First-principles data

Calculations on Al4GaN5 (aluminum gallium nitride) (space group Immm) with SevenNet-0 (machine-learned potential) yield a bulk modulus of 275 GPa.
With HSE06, we obtain for Ba2IrAuN (space group P4/mmm) a bulk modulus of 69 GPa.
With PET-MAD-S 1.6+D3(BJ) (machine-learned potential), we obtain for InAl3Se4 (indium aluminum selenide) (space group P63mc) a bulk modulus of 31 GPa.
Calculations on TaNb3C4 (space group Pm-3m) with PBEsol yield a bulk modulus of 327 GPa.
With PET-MAD-S 1.6+D3(BJ) (machine-learned potential), we obtain for MgZnHgCl6 (magnesium zinc mercury chloride) (space group Cm) a bulk modulus of 24 GPa.
With PBEsol, we obtain for Y5Te (yttrium telluride) (space group P4/mmm) a bulk modulus of 48 GPa.
Calculations on ScZn2 (space group P-62m) with PBEsol yield a bulk modulus of 89 GPa.
Calculations on YHf2N3 (yttrium hafnium nitride) (space group P-3m1) with SevenNet-0 (machine-learned potential) yield a bulk modulus of 212 GPa.
With PET-OMat-S (machine-learned potential), we obtain for Sr4BiTe2Br (space group I4/mmm) a bulk modulus of 28 GPa.
Calculations on intermetallic SrZrAg2Zn2 (space group P-3m1) with PET-OMAD-S (machine-learned potential) yield a bulk modulus of 59 GPa.
Calculations on Hf2PtS3Se3 (space group P3m1) with rVV10 yield a bulk modulus of 42 GPa.
Calculations on YTi2TaO8 (yttrium titanium tantalum oxide) (space group I-4m2) with PET-OMat-S+D3(BJ) (machine-learned potential) yield a bulk modulus of 190 GPa.